rev-vdW-DF2 predicts that trigonal TiMoS2Te2 (P3m1) (remark: doubtful: it includes the strain energy of another functional's geometry) has an energy of formation of -0.77 eV per atom. PBEsol gives orthorhombic Mg2CdZnTeSe3 (Pmm2) an energy of formation of -0.82 eV per atom.